Q: What does r2SCAN give for ScZn4Al (No. 12)?
A: The C46 is 19.1 GPa.

Task: estimate the r2SCAN+rVV10 result for Rb2PrCl5 (No. 62).
Answer: C44 18.8 GPa, C55 8.0 GPa and C66 15.5 GPa

Q: What does r2SCAN+rVV10 give for C8H7CoN3OS2 (No. 2)?
A: The C44 is 4.5 GPa, the C55 is 5.0 GPa, the C66 is 8.0 GPa, the C14 is -1.0 GPa, the C15 is 4.4 GPa and the C16 is -6.5 GPa.

Q: What does r2SCAN+U give for orthorhombic PrFeO3?
A: The C11 is 242 GPa, the C12 is 123 GPa, the C13 is 138 GPa, the C22 is 291 GPa, the C23 is 137 GPa and the C33 is 305 GPa.